Simulation summary

With r2SCAN+U shifted to the HSE06 gap, we obtain for CrTa2O6 (C2/m) a direct absorption onset at α = 10 μm⁻¹ of 3.49 eV.